Ni2Zn2Ga in C2/m was studied in DFT-r2SCAN, where its Ni 3d partial density of states at the Fermi level per eV per Ni atom equals 0.38, its Zn 3d partial density of states at the Fermi level per eV per Zn atom equals 0.008, its Ga 4s partial density of states at the Fermi level per eV per Ga atom equals 0.044 and its Ga 4p partial density of states at the Fermi level per eV per Ga atom equals 0.31. Within DFT-r2SCAN, Y6PdP2Se3 in C2/m is found to have an Y 4d partial density of states at the Fermi level per eV per Y atom of 0.75, a Pd 4d partial density of states at the Fermi level per eV per Pd atom of 0.10, a P 3p partial density of states at the Fermi level per eV per P atom of 0.070 and a Se 4p partial density of states at the Fermi level per eV per Se atom of 0.075. Ag2AuZnGa in P21/m was studied in DFT-r2SCAN, where its Ag 4d partial density of states at the Fermi level per eV per Ag atom equals 0.046, its Au 5d partial density of states at the Fermi level per eV per Au atom equals 0.086, its Zn 3d partial density of states at the Fermi level per eV per Zn atom equals 0.005, its Ga 4s partial density of states at the Fermi level per eV per Ga atom equals 0.16 and its Ga 4p partial density of states at the Fermi level per eV per Ga atom equals 0.33. Ca4NiGa3 in Pmm2 was studied in DFT-r2SCAN, where its Ca 3d partial density of states at the Fermi level per eV per Ca atom equals 0.34, its Ni 3d partial density of states at the Fermi level per eV per Ni atom equals 0.47, its Ga 4s partial density of states at the Fermi level per eV per Ga atom equals 0.028 and its Ga 4p partial density of states at the Fermi level per eV per Ga atom equals 0.67. La2Bi2OS4F in P-4m2 was studied in DFT-r2SCAN, where its La 5d partial density of states at the Fermi level per eV per La atom equals 0.034, its La 4f partial density of states at the Fermi level per eV per La atom equals 0.009, its Bi 6s partial density of states at the Fermi level per eV per Bi atom equals 0.009, its Bi 6p partial density of states at the Fermi level per eV per Bi atom equals 0.94, its O 2p partial density of states at the Fermi level per eV per O atom equals 0.006 and its S 3p partial density of states at the Fermi level per eV per S atom equals 0.063. Within DFT-r2SCAN, AgZnAl in P3m1 is found to have an Ag 4d partial density of states at the Fermi level per eV per Ag atom of 0.051, a Zn 3d partial density of states at the Fermi level per eV per Zn atom of 0.008 and an Al 3p partial density of states at the Fermi level per eV per Al atom of 0.28. NaNp2F8 in P-1 was studied in r²SCAN+U, where its Np 6d partial density of states at the Fermi level per eV per Np atom equals 0.021, its Np 5f partial density of states at the Fermi level per eV per Np atom equals 3.67 and its F 2p partial density of states at the Fermi level per eV per F atom equals 0.054. Within DFT-r2SCAN, Mg5Pt2Bi2 in Cmce is found to have a Pt 5d partial density of states at the Fermi level per eV per Pt atom of 0.13, a Bi 6s partial density of states at the Fermi level per eV per Bi atom of 0.013 and a Bi 6p partial density of states at the Fermi level per eV per Bi atom of 0.54. Within DFT-r2SCAN, NiAuF in Pmn21 is found to have a Ni 3d partial density of states at the Fermi level per eV per Ni atom of 0.43, an Au 5d partial density of states at the Fermi level per eV per Au atom of 0.086 and a F 2p partial density of states at the Fermi level per eV per F atom of 0.030. Within DFT-r2SCAN, Sc6In5Ga in Cmmm is found to have a Sc 3d partial density of states at the Fermi level per eV per Sc atom of 0.83, an In 5s partial density of states at the Fermi level per eV per In atom of 0.019, an In 5p partial density of states at the Fermi level per eV per In atom of 0.19, a Ga 4s partial density of states at the Fermi level per eV per Ga atom of 0.024 and a Ga 4p partial density of states at the Fermi level per eV per Ga atom of 0.19. Within r²SCAN+rVV10, La2MgRu in Cmcm is found to have a La 5d partial density of states at the Fermi level per eV per La atom of 0.84, a La 4f partial density of states at the Fermi level per eV per La atom of 0.066 and a Ru 4d partial density of states at the Fermi level per eV per Ru atom of 0.29. Within r²SCAN+U, Ni2FePdO6 in R3 is found to have a Ni 3d partial density of states at the Fermi level per eV per Ni atom of 0.20, a Fe 3d partial density of states at the Fermi level per eV per Fe atom of 0.069, a Pd 4d partial density of states at the Fermi level per eV per Pd atom of 0.23 and an O 2p partial density of states at the Fermi level per eV per O atom of 0.22. SrNiZr2N4 in Cmcm was studied in DFT-r2SCAN, where its Sr 4d partial density of states at the Fermi level per eV per Sr atom equals 0.034, its Ni 3d partial density of states at the Fermi level per eV per Ni atom equals 0.50, its Zr 4d partial density of states at the Fermi level per eV per Zr atom equals 0.056 and its N 2p partial density of states at the Fermi level per eV per N atom equals 0.098. CaLa6In5 in Immm was studied in DFT-r2SCAN, where its Ca 3d partial density of states at the Fermi level per eV per Ca atom equals 0.23, its La 5d partial density of states at the Fermi level per eV per La atom equals 0.96, its La 4f partial density of states at the Fermi level per eV per La atom equals 0.092, its In 5s partial density of states at the Fermi level per eV per In atom equals 0.039 and its In 5p partial density of states at the Fermi level per eV per In atom equals 0.39. Tb3Se4 in I-43d was studied in DFT-r2SCAN, where its Tb 5d partial density of states at the Fermi level per eV per Tb atom equals 1.25 and its Se 4p partial density of states at the Fermi level per eV per Se atom equals 0.10. Within r²SCAN+U, AgNiPuO6 in P-31c is found to have an Ag 4d partial density of states at the Fermi level per eV per Ag atom of 0.24, a Ni 3d partial density of states at the Fermi level per eV per Ni atom of 0.12, a Pu 6d partial density of states at the Fermi level per eV per Pu atom of 0.007, a Pu 5f partial density of states at the Fermi level per eV per Pu atom of 0.15 and an O 2p partial density of states at the Fermi level per eV per O atom of 0.10. Within DFT-r2SCAN, Co5Ir3 in C2/c is found to have a Co 3d partial density of states at the Fermi level per eV per Co atom of 0.84 and an Ir 5d partial density of states at the Fermi level per eV per Ir atom of 0.82. Within DFT-r2SCAN, Sc2HfCo in Pnma is found to have a Sc 3d partial density of states at the Fermi level per eV per Sc atom of 0.76, a Hf 5d partial density of states at the Fermi level per eV per Hf atom of 1.07 and a Co 3d partial density of states at the Fermi level per eV per Co atom of 0.55. Within DFT-r2SCAN, MgIn3 in P4/mmm is found to have an In 5s partial density of states at the Fermi level per eV per In atom of 0.15 and an In 5p partial density of states at the Fermi level per eV per In atom of 0.35. Sc8CTe4Se3 in R-3m was studied in DFT-r2SCAN, where its Sc 3d partial density of states at the Fermi level per eV per Sc atom equals 0.70, its C 2p partial density of states at the Fermi level per eV per C atom equals 0.026, its Te 5s partial density of states at the Fermi level per eV per Te atom equals 0.002, its Te 5p partial density of states at the Fermi level per eV per Te atom equals 0.068 and its Se 4p partial density of states at the Fermi level per eV per Se atom equals 0.031. Within DFT-r2SCAN, BaCuIn2Ge in I4mm is found to have a Ba 5d partial density of states at the Fermi level per eV per Ba atom of 0.30, a Cu 3d partial density of states at the Fermi level per eV per Cu atom of 0.082, an In 5s partial density of states at the Fermi level per eV per In atom of 0.078, an In 5p partial density of states at the Fermi level per eV per In atom of 0.24, a Ge 4s partial density of states at the Fermi level per eV per Ge atom of 0.009 and a Ge 4p partial density of states at the Fermi level per eV per Ge atom of 0.31. Ti4Ta5Nb4 in C2/m was studied in DFT-r2SCAN, where its Ti 3d partial density of states at the Fermi level per eV per Ti atom equals 1.54, its Ta 5d partial density of states at the Fermi level per eV per Ta atom equals 1.09 and its Nb 4d partial density of states at the Fermi level per eV per Nb atom equals 1.02. Gd11Ni4In9 in Cmmm was studied in DFT-r2SCAN, where its Gd 5d partial density of states at the Fermi level per eV per Gd atom equals 0.52, its Gd 4f partial density of states at the Fermi level per eV per Gd atom equals 0.034, its Ni 3d partial density of states at the Fermi level per eV per Ni atom equals 0.24, its In 5s partial density of states at the Fermi level per eV per In atom equals 0.029 and its In 5p partial density of states at the Fermi level per eV per In atom equals 0.29. Within DFT-r2SCAN, Y2Th in R-3m is found to have an Y 4d partial density of states at the Fermi level per eV per Y atom of 0.90, a Th 6d partial density of states at the Fermi level per eV per Th atom of 0.79 and a Th 5f partial density of states at the Fermi level per eV per Th atom of 0.35.